Relaxed structures from a DFT study of these cases:
- an In vacancy with added 3 H near the interface of amorphous HfO2 on amorphous In2O3
- an In vacancy near the interface of amorphous HfO2 on amorphous In2O3

They can include metastable forms and reference structures, such as a clean host or a free molecule. Learned potentials proposed many of the starting structures, and made any amorphous part.

A periodic cell (H3Hf40In51O158, charge +4, net moment 2 μB), relaxed in r2SCAN:
252
Lattice="11 0 0 0 11 0 0 0 26.2338" pbc="T T T"
O 9.556 7.141 0.212
Hf 7.742 8.164 0.208
Hf 5.76 5.351 0.34
O 5.876 9.441 0.309
In 1.91 5.594 0.386
O 0.025 4.566 0.451
In 9.785 0.227 0.641
O 1.062 0.851 0.575
O 4.035 6.293 0.55
O 7.729 0.989 0.741
O 2.768 3.631 0.984
In 4.181 8.3 1.062
O 2.607 9.629 1.113
In 0.791 2.862 1.318
In 5.867 0.293 1.499
O 3.928 1.228 1.652
O 8.643 9.394 1.663
O 6.899 7.069 1.808
In 10.677 8.328 1.831
O 9.894 1.983 1.928
In 7.939 2.886 1.937
O 1.452 7.062 1.996
O 5.78 4.429 2.115
In 2.204 0.161 2.454
In 4.292 2.982 2.789
O 6.309 1.942 2.896
O 1.174 4.987 2.954
O 0.244 10.189 2.99
O 4.266 7.683 3.077
O 1.52 2.056 3.212
O 8.457 4.424 3.279
In 7.441 8.777 3.297
O 5.824 10.138 3.351
In 6.752 5.669 3.493
O 9.92 7.458 3.632
In 2.683 6.408 3.67
In 10.489 1.427 3.849
In 10.297 5.378 3.805
O 3.657 4.478 4.208
O 2.769 10.496 4.473
In 6.316 0.772 4.708
O 10.581 3.394 4.698
O 7.113 7.258 4.739
O 8.514 1.432 4.76
O 4.303 1.908 4.767
In 1.74 3.554 4.752
In 4.299 8.936 4.789
In 0.906 9.477 4.881
O 2.247 7.904 5.114
O 8.067 9.62 5.131
O 6.673 4.682 5.441
O 0.155 0.505 5.586
In 8.502 3.466 5.593
O 1.359 5.414 5.696
In 9.058 7.702 5.659
O 9.424 5.628 5.828
In 5.04 3.491 5.887
O 4.594 7.202 5.975
In 3.159 0.672 6.231
O 5.051 10.537 6.184
In 9.201 10.879 6.181
O 10.537 9.004 6.425
O 6.568 2.031 6.471
O 2.056 2.506 6.586
In 2.879 6.36 6.81
In 6.311 6.428 6.782
In 10.896 5.057 7.243
O 9.758 3.229 7.376
O 4.365 4.665 7.426
In 0.331 1.595 7.544
O 7.973 7.595 7.566
O 1.716 10.803 7.796
In 5.937 0.542 7.904
O 9.518 0.628 8.029
H 7.643 8.443 7.973
O 4.005 1.417 8.271
O 1.746 4.945 8.312
O 7.413 4.995 8.337
O 2.268 7.693 8.317
In 0.557 8.998 8.312
In 3.023 3.335 8.515
O 10.713 6.892 8.479
O 5.383 7.008 8.718
O 7.316 9.863 8.779
In 8.426 3.197 9.152
In 8.828 6.367 9.238
O 6.975 1.554 9.399
O 1.318 2.18 9.42
In 3.936 8.266 9.434
O 5.14 10.063 9.487
In 5.712 5.18 9.554
In 2.627 0.479 9.712
O 9.992 4.614 9.803
In 8.793 0.104 9.926
In 1.29 6.183 9.875
O 6.432 9.591 9.899
O 10.346 9.592 9.883
O 4.222 3.914 10.225
O 2.438 9.549 10.358
O 9.388 1.995 10.726
In 5.492 2.18 10.921
O 7.027 3.802 10.897
O 8.179 7.349 10.91
In 0.175 3.109 11.008
O 3.159 6.98 10.989
O 3.626 1.33 11.341
O 1.556 4.703 11.489
O 0.443 7.183 11.498
In 9.805 8.505 11.602
H 6.274 4.942 11.748
O 5.785 5.819 11.752
In 3.62 5.209 12.023
O 8.814 10.371 11.965
In 2.023 8.502 12.089
H 5.501 8.939 12.231
O 6.707 1.317 12.339
In 8.176 2.884 12.432
O 0.805 1.729 12.708
O 10.062 3.87 12.805
In 7.325 6.942 12.787
In 10.982 5.67 12.945
O 6.057 8.79 13.008
In 2.872 2.225 13.084
O 4.438 3.593 13.116
O 0.31 9.289 13.195
In 10.323 0.11 13.328
In 7.202 10.602 13.323
O 9.36 7.211 13.386
O 3.327 9.017 13.58
O 9.149 1.725 13.979
O 3.823 6.074 14.073
O 7.122 3.684 14.205
O 1.494 4.03 14.182
O 3.579 1.008 14.603
Hf 0.045 2.734 14.594
O 6.351 6.402 14.552
O 8.808 9.643 14.617
O 0.65 6.552 14.694
Hf 5.31 4.425 14.826
In 2.207 10.434 14.78
Hf 4.553 8.031 14.866
O 0.458 0.627 15.102
Hf 10.359 8.195 15.119
O 6.823 0.526 15.173
Hf 2.295 5.559 15.475
Hf 7.883 2.367 15.632
O 9.632 3.772 15.628
O 6.285 8.662 15.745
O 1.181 8.88 15.676
O 3.52 3.953 15.889
O 3.831 9.78 16.119
Hf 4.864 0.691 16.223
O 9.122 6.658 16.185
O 5.848 2.722 16.276
O 3.336 7.221 16.297
Hf 7.131 6.99 16.51
Hf 8.042 10.214 16.509
O 9.102 0.967 16.572
O 0.847 2.553 16.563
O 5.707 5.456 16.681
O 9.982 9.42 16.869
Hf 9.363 4.857 17.284
O 1.666 5.149 17.337
Hf 0.059 0.877 17.382
Hf 2.251 8.619 17.38
O 8.024 3.35 17.487
O 6.217 10.836 17.498
O 3.612 1.268 17.628
Hf 2.523 3.216 17.647
O 7.78 8.484 17.767
O 1.461 10.485 17.851
Hf 6.213 4.09 18.007
O 0.631 7.575 18.098
O 7.631 5.736 18.238
O 4.356 3.568 18.523
O 10.567 4.545 18.782
Hf 9.922 8.716 18.826
O 8.472 10.475 18.799
O 1.46 1.765 18.922
O 10.05 1.649 19.032
Hf 6.552 9.764 19.138
O 3.128 9.134 19.179
O 5.806 7.921 19.328
Hf 2.883 0.237 19.373
Hf 1.178 5.916 19.351
O 3.116 6.365 19.531
O 2.095 3.982 19.619
O 9.029 7.305 19.893
O 4.927 10.783 19.912
Hf 0.203 3.014 20.125
O 6.11 4.55 20.074
Hf 7.124 6.49 20.22
O 10.494 9.994 20.249
Hf 8.929 0.677 20.431
Hf 4.07 3.748 20.504
Hf 4.008 7.757 20.476
O 7.189 1.869 20.59
O 0.482 7.503 20.619
O 3.658 1.78 20.762
O 7.175 10.312 21.062
O 0.264 4.985 21.177
O 8.422 5.204 21.25
O 1.917 10.835 21.207
O 9.568 2.557 21.352
Hf 5.599 0.857 21.512
O 5.466 6.755 21.484
Hf 0.842 9.172 21.713
Hf 7.445 3.565 21.819
Hf 9.884 6.599 21.822
O 1.077 2.534 21.991
O 3.18 4.783 21.97
O 7.795 7.649 22
O 2.777 8.154 22.018
O 5.361 2.93 22.134
O 9.321 0.19 22.385
O 10.02 8.589 22.63
O 4.264 10.998 22.743
Hf 2.463 1.132 22.827
Hf 8.06 9.61 22.883
Hf 1.303 4.5 22.987
O 6.457 4.864 23.179
O 0.671 6.529 23.188
Hf 10.226 1.853 23.294
Hf 6.443 6.881 23.369
O 6.793 0.396 23.543
O 8.202 2.854 23.515
Hf 4.441 4.444 23.591
O 6.164 8.911 23.637
O 0.813 0.664 23.848
O 3.028 2.855 23.817
O 1.185 9.097 23.809
O 9.235 6.327 23.877
O 4.521 6.5 23.896
O 10.764 3.72 24.021
Hf 2.625 7.372 23.958
O 2.503 5.262 24.493
Hf 5.043 10.371 24.527
Hf 10.495 7.905 24.657
O 8.597 9.044 24.793
O 3.154 0.454 24.882
O 9.349 1.199 25.048
Hf 7.417 1.813 25.05
O 3.559 8.914 25.009
In 9.446 4.84 25.353
O 6.829 6.638 25.428
O 5.056 3.864 25.46
Hf 1.734 10.164 25.534
O 5.518 1.107 25.646
O 1.315 7.387 25.603
In 3.635 2.237 25.887
O 7.786 3.773 26.198
O 10.848 9.515 26.211

A periodic cell (H3Hf40In51O158, charge +4, net moment 2 μB), relaxed in r2SCAN:
252
Lattice="11 0 0 0 11 0 0 0 26.2338" pbc="T T T"
O 9.56 7.168 0.183
Hf 7.735 8.176 0.197
O 5.86 9.419 0.312
O 10.976 4.613 0.439
Hf 5.772 5.357 0.361
In 1.836 5.671 0.361
In 9.842 0.278 0.642
O 1.073 0.915 0.587
O 4.054 6.296 0.563
O 7.75 0.976 0.75
O 2.697 3.723 0.895
O 2.742 9.806 1.027
In 4.109 8.298 1.079
In 0.803 2.993 1.45
In 5.86 0.289 1.5
O 3.97 1.344 1.733
O 8.634 9.337 1.678
O 6.929 6.982 1.785
In 10.713 8.29 1.815
O 1.542 7.237 1.876
O 9.926 2.002 1.954
In 7.966 2.853 1.95
O 5.843 4.335 2.103
In 2.215 0.19 2.437
O 6.395 1.853 2.976
In 4.446 2.955 3.011
O 1.112 4.781 2.98
O 0.227 10.204 2.966
O 4.311 7.62 3.079
O 1.56 1.999 3.281
O 8.534 4.392 3.303
In 7.41 8.685 3.261
O 5.797 10.055 3.293
In 2.634 6.333 3.397
In 6.801 5.557 3.466
O 9.904 7.487 3.706
In 10.548 1.371 3.851
In 10.379 5.412 3.913
O 3.617 4.539 4.153
O 2.718 10.434 4.449
In 6.43 0.547 4.708
O 8.58 1.392 4.731
In 1.761 3.592 4.734
O 7.008 7.154 4.706
O 10.604 3.32 4.768
In 4.239 8.834 4.78
In 0.825 9.404 4.835
O 4.46 1.906 4.92
O 2.195 7.817 4.945
O 7.95 9.678 5.1
O 6.677 4.388 5.439
In 8.614 3.428 5.484
O 0.147 0.436 5.607
O 1.133 5.408 5.7
In 8.9 7.685 5.719
O 9.337 5.589 5.872
In 3.119 0.672 6.132
O 4.941 10.385 6.122
O 4.515 7.235 6.23
In 9.16 10.891 6.205
In 5.365 3.024 6.415
O 10.448 8.961 6.41
O 6.816 1.473 6.617
O 2.058 2.549 6.573
In 6.243 6.169 6.633
In 2.622 6.519 6.642
In 10.827 5 7.319
O 9.729 3.106 7.391
O 7.555 7.685 7.412
In 0.394 1.586 7.512
O 4.864 4.612 7.638
O 1.766 10.845 7.736
In 5.739 0.162 7.933
O 4.227 1.709 7.971
O 9.802 0.312 8.118
O 1.943 5.096 8.232
O 2.061 7.833 8.151
O 10.635 6.848 8.422
In 0.402 9.134 8.36
In 3.07 3.409 8.541
O 7.627 5.163 8.474
H 6.027 7.613 8.611
In 8.673 7.027 9.024
O 5.346 7.106 9.09
In 8.694 3.453 9.236
O 4.425 10.177 9.232
In 3.616 8.328 9.339
O 1.463 2.142 9.403
O 6.921 0.953 9.457
In 2.7 0.363 9.638
In 5.866 5.036 9.612
O 7.008 9.291 9.579
O 10.499 4.481 9.667
O 9.718 9.112 9.682
In 1.095 6.047 9.886
In 8.811 0.118 9.955
O 4.271 3.852 10.284
O 1.782 9.575 10.305
O 6.376 9.252 10.61
O 9.436 2.002 10.673
O 7.09 3.59 10.702
In 5.564 1.996 10.802
O 3.042 7.027 10.925
In 0.317 3.002 11.041
O 8.172 7.096 11.024
H 5.414 6.902 11.2
O 3.698 1.208 11.281
O 1.62 4.662 11.53
O 0.351 7.097 11.535
O 5.638 6.055 11.617
In 9.707 8.404 11.713
In 3.608 5.216 11.999
O 8.839 10.354 11.977
In 1.91 8.475 12.075
O 6.711 1.289 12.367
In 8.164 2.859 12.423
H 5.34 8.95 12.455
O 0.894 1.722 12.743
O 10.046 3.842 12.717
In 7.33 6.732 12.876
In 2.977 2.15 12.994
In 10.993 5.608 13.03
O 4.414 3.62 13.14
O 5.997 8.756 13.137
O 0.217 9.211 13.218
In 7.182 10.559 13.35
In 10.27 0.036 13.454
O 9.318 7.147 13.483
O 3.28 9.015 13.517
O 9.165 1.725 13.968
O 3.792 6.097 14.057
O 7.12 3.681 14.17
O 1.382 4.127 14.217
O 3.616 0.994 14.571
Hf 0.058 2.717 14.606
O 6.319 6.331 14.591
O 8.796 9.648 14.634
O 0.639 6.592 14.737
In 2.223 10.44 14.769
Hf 5.282 4.392 14.854
Hf 4.524 8.046 14.869
O 0.475 0.616 15.109
O 6.827 0.52 15.181
Hf 10.352 8.175 15.18
Hf 2.284 5.576 15.49
Hf 7.881 2.371 15.619
O 9.62 3.769 15.605
O 1.177 8.916 15.679
O 6.25 8.624 15.781
O 3.486 3.947 15.882
O 3.832 9.781 16.081
Hf 4.862 0.695 16.229
O 5.834 2.723 16.249
O 9.089 6.653 16.218
O 3.318 7.231 16.306
Hf 8.036 10.228 16.545
O 9.105 0.977 16.558
O 0.84 2.542 16.558
Hf 7.096 6.985 16.573
O 5.671 5.441 16.721
O 9.977 9.44 16.891
Hf 9.345 4.849 17.278
O 1.649 5.144 17.338
Hf 0.051 0.877 17.412
Hf 2.227 8.619 17.392
O 8.003 3.342 17.468
O 6.2 10.836 17.503
O 3.591 1.262 17.611
Hf 2.508 3.222 17.659
O 7.783 8.493 17.778
O 1.441 10.483 17.879
Hf 6.204 4.082 18.037
O 0.601 7.57 18.05
O 7.621 5.718 18.264
O 4.348 3.542 18.528
O 10.551 4.549 18.765
O 8.449 10.501 18.795
O 1.448 1.78 18.921
Hf 9.925 8.718 18.856
O 10.035 1.668 19.031
O 3.141 9.166 19.154
Hf 6.538 9.771 19.156
Hf 1.154 5.926 19.339
O 5.795 7.921 19.296
Hf 2.878 0.25 19.391
O 3.078 6.419 19.468
O 2.088 4 19.617
O 8.98 7.337 19.901
O 4.923 10.795 19.928
Hf 0.189 3.032 20.132
O 6.077 4.564 20.086
Hf 7.097 6.501 20.246
O 10.469 10.038 20.248
Hf 8.912 0.7 20.439
Hf 3.988 7.774 20.449
Hf 4.061 3.745 20.518
O 0.424 7.554 20.549
O 7.17 1.889 20.589
O 3.639 1.784 20.777
O 0.252 5.011 21.148
O 7.173 10.327 21.066
O 8.41 5.212 21.243
O 1.894 10.862 21.2
O 9.552 2.577 21.35
Hf 5.597 0.867 21.543
O 5.438 6.801 21.477
Hf 0.82 9.201 21.7
Hf 7.426 3.581 21.831
Hf 9.862 6.618 21.817
O 3.181 4.827 21.942
O 1.064 2.559 21.979
O 7.767 7.66 22.008
O 2.739 8.184 21.964
O 5.345 2.936 22.143
O 9.305 0.219 22.392
O 9.989 8.616 22.608
O 4.24 0.004 22.745
Hf 2.466 1.176 22.833
Hf 8.046 9.632 22.888
Hf 1.296 4.531 22.973
O 6.426 4.9 23.147
O 0.662 6.574 23.116
Hf 10.214 1.887 23.302
Hf 6.411 6.912 23.381
O 6.763 0.435 23.531
O 8.183 2.879 23.525
Hf 4.411 4.481 23.602
O 6.157 8.944 23.646
O 2.996 2.913 23.792
O 1.161 9.16 23.772
O 0.813 0.715 23.865
O 9.236 6.354 23.863
O 4.496 6.544 23.889
Hf 2.599 7.419 23.915
O 10.743 3.767 23.986
O 2.483 5.316 24.46
Hf 5.022 10.395 24.545
Hf 10.482 7.949 24.636
O 8.584 9.077 24.795
O 3.162 0.54 24.873
O 9.344 1.226 25.047
O 3.524 8.965 24.955
Hf 7.412 1.835 25.073
In 9.426 4.872 25.348
O 5.062 3.885 25.449
O 6.831 6.626 25.417
O 1.286 7.422 25.516
Hf 1.723 10.249 25.504
O 5.518 1.115 25.684
In 3.616 2.292 25.946
O 7.789 3.76 26.209
O 10.862 9.554 26.207

A periodic cell (H3Hf40In51O158, charge +3, net moment 1 μB), relaxed in r2SCAN:
252
Lattice="11 0 0 0 11 0 0 0 26.2338" pbc="T T T"
O 9.554 7.165 0.18
Hf 7.729 8.164 0.199
O 5.847 9.418 0.302
O 10.969 4.614 0.435
Hf 5.768 5.373 0.378
In 1.834 5.671 0.376
O 4.047 6.306 0.548
In 9.835 0.274 0.646
O 1.062 0.915 0.578
O 7.744 0.971 0.746
O 2.686 3.721 0.883
O 2.739 9.82 1.021
In 4.091 8.3 1.096
In 0.795 2.992 1.447
In 5.848 0.291 1.497
O 3.959 1.351 1.725
O 8.623 9.335 1.668
O 6.899 6.97 1.764
In 10.72 8.296 1.819
O 9.915 2.006 1.947
O 1.559 7.251 1.874
In 7.953 2.857 1.957
O 5.827 4.345 2.116
In 2.208 0.197 2.44
O 6.379 1.854 2.963
In 4.431 2.96 3.014
O 1.106 4.789 2.964
O 0.232 10.205 2.965
O 4.296 7.632 3.088
O 1.545 2.007 3.273
O 8.496 4.401 3.296
In 7.389 8.697 3.251
O 5.777 10.067 3.285
In 2.611 6.353 3.432
In 6.755 5.563 3.512
O 9.902 7.47 3.667
In 10.528 1.387 3.854
In 10.356 5.394 3.879
O 3.6 4.55 4.141
O 2.725 10.473 4.462
In 6.418 0.563 4.713
O 8.566 1.419 4.722
In 1.75 3.597 4.738
O 7.011 7.19 4.692
O 10.591 3.334 4.752
In 4.24 8.858 4.791
O 4.459 1.949 4.928
In 0.84 9.454 4.859
O 2.189 7.851 4.963
O 7.969 9.709 5.049
In 8.597 3.445 5.5
O 6.677 4.453 5.482
O 0.118 0.453 5.609
O 1.154 5.423 5.692
In 8.941 7.687 5.67
O 9.357 5.587 5.836
O 4.963 10.414 6.122
In 3.138 0.704 6.163
O 4.511 7.228 6.181
In 9.137 10.895 6.212
In 5.37 3.078 6.43
O 10.469 8.97 6.407
O 6.811 1.508 6.602
O 2.018 2.55 6.572
In 6.256 6.274 6.739
In 2.63 6.53 6.659
In 10.819 5.005 7.307
O 7.668 7.737 7.346
O 9.716 3.125 7.392
In 0.359 1.582 7.531
O 4.854 4.663 7.671
O 1.731 10.854 7.743
O 4.22 1.752 7.924
In 5.765 0.204 7.968
O 9.721 0.342 8.124
O 1.928 5.09 8.229
O 2.113 7.834 8.184
O 10.652 6.833 8.417
In 0.435 9.113 8.362
In 3.074 3.425 8.549
O 7.635 5.204 8.481
In 8.682 7.121 9.018
O 5.425 7.167 9.011
H 6.131 7.845 9.064
In 8.651 3.431 9.245
O 4.373 10.237 9.156
O 6.905 1.207 9.409
O 1.459 2.151 9.401
In 3.678 8.357 9.372
In 5.892 5.094 9.641
In 2.679 0.379 9.654
O 10.481 4.458 9.688
O 9.773 9.094 9.678
O 7.024 9.397 9.67
In 8.657 0.053 9.931
In 1.081 6.027 9.885
O 4.284 3.894 10.288
O 1.813 9.58 10.324
O 9.402 1.963 10.673
In 5.552 2.069 10.838
O 7.103 3.684 10.775
O 6.296 9.483 10.774
O 3.068 7.028 10.929
In 0.286 2.974 11.031
O 8.208 7.07 11.028
O 3.675 1.268 11.281
H 5.371 6.957 11.26
O 1.621 4.644 11.534
O 0.373 7.092 11.537
O 5.632 6.099 11.629
In 9.722 8.4 11.704
In 3.612 5.216 11.994
O 8.862 10.349 11.975
In 1.926 8.468 12.071
H 5.589 8.773 12.311
O 6.71 1.31 12.368
In 8.185 2.844 12.417
O 0.876 1.694 12.742
O 10.068 3.82 12.747
In 7.357 6.724 12.874
In 2.948 2.178 13.009
In 0.013 5.593 13.014
O 4.427 3.618 13.136
O 6.041 8.66 13.163
O 0.231 9.201 13.227
In 7.151 10.526 13.259
In 10.266 0.024 13.438
O 9.351 7.124 13.482
O 3.273 9.011 13.528
O 9.171 1.71 13.975
O 3.812 6.088 14.063
O 7.128 3.645 14.181
O 1.422 4.082 14.211
O 3.597 0.994 14.57
Hf 0.058 2.701 14.598
O 6.372 6.269 14.599
O 8.794 9.609 14.618
O 0.655 6.559 14.737
Hf 5.304 4.372 14.848
In 2.211 10.431 14.759
Hf 4.516 8.041 14.853
O 6.821 0.476 15.139
O 0.462 0.599 15.115
Hf 10.357 8.153 15.164
Hf 2.301 5.553 15.487
Hf 7.878 2.332 15.609
O 9.626 3.743 15.611
O 1.179 8.898 15.678
O 6.238 8.59 15.782
O 3.499 3.925 15.887
O 3.826 9.769 16.075
Hf 4.861 0.679 16.209
O 5.835 2.689 16.248
O 9.095 6.628 16.22
O 3.32 7.216 16.305
Hf 8.03 10.191 16.507
O 9.095 0.942 16.556
O 0.843 2.525 16.56
Hf 7.094 6.953 16.56
O 5.665 5.416 16.728
O 9.975 9.416 16.879
Hf 9.344 4.825 17.273
O 1.659 5.127 17.337
Hf 0.046 0.858 17.399
Hf 2.229 8.604 17.382
O 8.001 3.319 17.461
O 6.204 10.819 17.483
O 3.592 1.239 17.604
Hf 2.513 3.203 17.653
O 7.782 8.473 17.765
O 1.436 10.468 17.877
Hf 6.206 4.056 18.035
O 0.604 7.555 18.051
O 7.619 5.696 18.263
O 4.352 3.511 18.534
O 10.555 4.533 18.761
Hf 9.918 8.706 18.841
O 8.451 10.479 18.792
O 1.45 1.763 18.922
O 10.035 1.654 19.024
O 3.143 9.152 19.15
Hf 6.54 9.761 19.138
Hf 1.156 5.911 19.334
O 5.796 7.912 19.295
Hf 2.878 0.236 19.383
O 3.081 6.404 19.471
O 2.091 3.985 19.614
O 8.982 7.321 19.894
O 4.926 10.789 19.916
Hf 0.192 3.016 20.126
O 6.077 4.548 20.085
Hf 7.097 6.488 20.238
O 10.468 10.021 20.241
Hf 8.914 0.683 20.431
Hf 3.988 7.763 20.448
Hf 4.061 3.73 20.519
O 7.171 1.877 20.583
O 0.427 7.536 20.551
O 3.635 1.77 20.78
O 0.252 4.996 21.145
O 7.17 10.315 21.058
O 8.409 5.2 21.24
O 1.893 10.847 21.197
O 9.553 2.562 21.344
Hf 5.598 0.851 21.539
O 5.437 6.785 21.469
Hf 0.818 9.188 21.695
Hf 7.423 3.569 21.827
Hf 9.863 6.606 21.812
O 3.181 4.814 21.941
O 1.065 2.548 21.976
O 7.765 7.648 22.002
O 2.739 8.173 21.964
O 5.347 2.919 22.142
O 9.305 0.205 22.386
O 9.986 8.603 22.602
O 4.24 10.991 22.741
Hf 2.47 1.165 22.826
Hf 8.042 9.622 22.882
Hf 1.297 4.521 22.972
O 6.422 4.89 23.14
O 0.662 6.562 23.112
Hf 10.213 1.875 23.297
Hf 6.408 6.903 23.374
O 6.763 0.422 23.528
O 8.183 2.868 23.519
Hf 4.409 4.475 23.608
O 6.148 8.934 23.634
O 2.995 2.905 23.788
O 1.153 9.15 23.77
O 0.813 0.706 23.86
O 9.236 6.341 23.858
O 4.491 6.54 23.878
Hf 2.594 7.411 23.917
O 10.742 3.754 23.983
O 2.482 5.309 24.459
Hf 5.019 10.383 24.547
Hf 10.475 7.941 24.635
O 8.575 9.063 24.787
O 3.161 0.537 24.867
O 3.513 8.962 24.949
O 9.342 1.212 25.041
Hf 7.411 1.829 25.074
In 9.421 4.862 25.345
O 6.831 6.616 25.404
O 5.059 3.893 25.455
O 1.275 7.408 25.514
Hf 1.715 10.253 25.498
O 5.514 1.113 25.675
In 3.616 2.292 25.942
O 7.788 3.747 26.203
O 10.857 9.549 26.204

A periodic cell (H3Hf40In51O158, charge +4), relaxed in r2SCAN:
252
Lattice="11 0 0 0 11 0 0 0 26.2338" pbc="T T T"
O 9.551 7.097 0.173
Hf 7.734 8.136 0.177
Hf 5.777 5.335 0.315
In 1.882 5.592 0.404
O 5.822 9.384 0.356
O 0.005 4.532 0.461
O 4.053 6.261 0.486
O 1.014 0.862 0.594
In 9.783 0.19 0.664
O 7.695 0.947 0.749
O 2.756 3.614 1.006
O 2.707 9.749 1.04
In 4.041 8.213 1.146
In 5.8 0.26 1.499
In 0.766 2.877 1.453
O 8.66 9.351 1.596
O 3.892 1.24 1.68
O 6.902 7.004 1.734
In 10.792 8.22 1.798
In 7.898 2.84 1.906
O 1.649 7.164 1.885
O 9.845 1.922 2.015
O 5.75 4.415 2.093
In 2.169 0.133 2.463
In 4.247 3.021 2.756
O 6.264 1.931 2.88
O 1.097 4.665 2.979
O 0.309 10.077 3
O 4.29 7.561 3.142
In 7.409 8.824 3.198
O 1.428 1.912 3.306
O 8.357 4.337 3.285
In 6.713 5.69 3.444
O 5.792 10.15 3.423
O 10.029 7.26 3.538
In 2.498 6.344 3.583
In 10.235 5.188 3.723
In 10.373 1.337 3.942
O 3.611 4.512 4.189
O 2.803 10.463 4.544
O 7.048 7.339 4.622
In 6.237 0.886 4.718
In 1.669 3.498 4.73
O 8.615 9.562 4.704
O 4.249 1.985 4.775
O 10.455 3.28 4.846
In 4.309 8.896 4.781
O 8.407 1.32 4.932
In 0.917 9.451 4.915
O 2.268 7.851 5.085
O 6.596 4.806 5.426
In 9.118 7.636 5.492
O 1.31 5.414 5.617
O 0.088 0.432 5.662
In 8.369 3.416 5.676
O 9.313 5.547 5.729
In 4.926 3.654 5.839
In 3.145 0.728 6.228
O 5.149 10.698 6.227
O 4.593 7.494 6.324
In 9.162 10.671 6.267
O 6.505 2.284 6.462
O 10.611 8.89 6.463
O 1.976 2.51 6.581
In 2.802 6.412 6.74
In 6.386 6.565 6.682
In 10.819 5.03 7.088
O 7.862 7.949 7.213
O 4.258 4.847 7.365
O 9.685 3.243 7.503
In 0.281 1.589 7.56
O 1.752 10.803 7.811
In 5.901 0.763 7.903
O 9.532 0.47 8.093
O 3.973 1.588 8.208
O 1.643 4.93 8.249
O 10.581 6.759 8.339
O 2.141 7.64 8.313
O 7.508 5.343 8.417
In 0.548 9.031 8.37
In 3.034 3.459 8.523
In 8.683 7.261 8.948
O 5.505 7.333 9.02
H 6.174 8.045 9.105
In 8.543 3.487 9.313
O 4.726 10.22 9.339
O 6.958 1.675 9.399
O 1.341 2.166 9.416
In 3.676 8.338 9.424
O 6.959 9.791 9.365
O 9.867 9.156 9.637
In 2.699 0.51 9.694
In 5.995 5.354 9.811
In 0.843 5.909 9.85
In 8.601 0.158 9.957
O 10.211 4.551 10.12
O 4.347 4.097 10.17
O 5.856 10.02 10.244
O 2.067 9.602 10.326
O 9.367 1.981 10.74
O 8.116 7.261 10.936
In 5.511 2.351 11.01
O 7.134 3.917 10.959
In 0.243 2.948 11.09
O 3.322 7.158 11.135
O 3.64 1.444 11.315
O 1.605 4.665 11.527
O 0.438 7.147 11.466
H 5.051 6.976 11.565
In 9.752 8.437 11.646
O 5.611 6.189 11.743
In 3.579 5.201 12
O 8.863 10.355 11.951
In 1.984 8.486 12.105
H 5.642 8.945 12.181
O 6.769 1.318 12.286
In 8.226 2.882 12.48
O 0.843 1.617 12.735
In 7.349 6.851 12.834
O 10.129 3.78 12.914
In 10.97 5.616 12.911
O 4.525 3.585 13.039
O 6.111 8.786 13.015
In 2.9 2.245 13.134
O 0.253 9.189 13.188
In 7.23 10.604 13.315
In 10.326 0.031 13.393
O 9.366 7.12 13.392
O 3.314 9.03 13.578
O 9.162 1.658 14.006
O 3.824 6.028 14.057
O 7.154 3.629 14.238
O 1.583 3.895 14.179
O 3.625 0.986 14.603
Hf 0.067 2.671 14.623
O 6.357 6.322 14.556
O 8.835 9.588 14.61
O 0.66 6.456 14.676
Hf 5.334 4.379 14.828
In 2.239 10.424 14.821
Hf 4.542 8.015 14.852
O 0.475 0.571 15.13
Hf 10.377 8.122 15.138
O 6.844 0.475 15.171
Hf 2.319 5.496 15.464
O 1.199 8.828 15.649
Hf 7.907 2.306 15.667
O 9.652 3.698 15.664
O 6.283 8.601 15.724
O 3.558 3.898 15.878
O 3.848 9.735 16.12
Hf 4.891 0.66 16.239
O 9.11 6.596 16.176
O 5.866 2.659 16.29
O 3.344 7.173 16.277
Hf 7.123 6.939 16.524
Hf 8.058 10.148 16.514
O 9.121 0.899 16.588
O 0.868 2.498 16.58
O 5.713 5.395 16.685
O 9.983 9.326 16.869
Hf 9.357 4.81 17.296
O 1.694 5.09 17.323
Hf 0.072 0.837 17.417
Hf 2.255 8.56 17.376
O 8.03 3.293 17.515
O 6.239 10.793 17.498
O 3.614 1.213 17.627
Hf 2.537 3.166 17.66
O 7.765 8.435 17.756
O 1.459 10.428 17.843
Hf 6.22 4.037 18.024
O 0.636 7.506 18.052
O 7.628 5.687 18.245
O 4.368 3.502 18.531
O 10.581 4.502 18.766
O 8.489 10.415 18.802
O 1.466 1.715 18.933
Hf 9.954 8.662 18.851
O 10.05 1.619 19.04
Hf 6.561 9.717 19.144
O 3.131 9.098 19.16
Hf 1.183 5.869 19.336
O 5.803 7.879 19.313
Hf 2.892 0.189 19.387
O 3.111 6.346 19.486
O 2.106 3.939 19.613
O 9.002 7.28 19.888
O 4.933 10.731 19.921
Hf 0.205 2.976 20.138
O 6.104 4.505 20.08
Hf 7.112 6.449 20.228
O 10.509 9.977 20.242
Hf 8.928 0.64 20.437
Hf 4.079 3.691 20.517
O 0.449 7.486 20.55
Hf 4.001 7.72 20.459
O 7.185 1.827 20.59
O 3.655 1.727 20.77
O 7.182 10.274 21.06
O 0.267 4.947 21.153
O 8.422 5.161 21.236
O 1.916 10.796 21.206
O 9.564 2.522 21.356
Hf 5.605 0.805 21.536
O 5.447 6.72 21.465
Hf 0.84 9.131 21.702
Hf 7.441 3.525 21.821
Hf 9.881 6.555 21.809
O 1.074 2.499 21.987
O 3.182 4.748 21.953
O 7.772 7.611 21.995
O 2.758 8.118 21.985
O 5.358 2.879 22.14
O 9.317 0.157 22.388
O 10.005 8.55 22.595
O 4.253 10.948 22.748
Hf 2.464 1.102 22.827
Hf 8.056 9.574 22.881
Hf 1.303 4.467 22.985
O 0.687 6.508 23.116
O 6.441 4.835 23.154
Hf 10.21 1.826 23.313
Hf 6.415 6.853 23.356
O 6.775 0.367 23.534
O 8.187 2.811 23.517
Hf 4.426 4.415 23.595
O 6.165 8.881 23.661
O 3.005 2.84 23.803
O 9.26 6.29 23.848
O 1.162 9.086 23.785
O 0.807 0.647 23.861
O 4.5 6.473 23.873
Hf 2.602 7.344 23.94
O 10.75 3.703 24.006
O 2.49 5.232 24.487
Hf 10.487 7.886 24.633
Hf 5.011 10.319 24.553
O 8.61 9.031 24.779
O 3.143 0.465 24.862
O 3.512 8.903 24.962
O 9.329 1.159 25.061
Hf 7.396 1.769 25.052
In 9.444 4.837 25.362
O 6.857 6.59 25.378
O 5.053 3.825 25.451
O 1.272 7.328 25.537
Hf 1.71 10.186 25.507
O 5.493 1.065 25.656
In 3.604 2.227 25.895
O 7.777 3.744 26.184
O 10.867 9.482 26.213
